{"compound": "beta-SnSe", "space_group": "Cmcm", "method": "rev-vdW-DF2", "net moment [μB/atom]": 0.00}